Computed values

DD-r2SCANH gives a Hg dopant on a Cu site (Hg_{Cu}) in CuBC4N4 in P-43m (1 in 4) (remark: doubtful) a calculated widest gap near the Fermi level of 3.146 eV.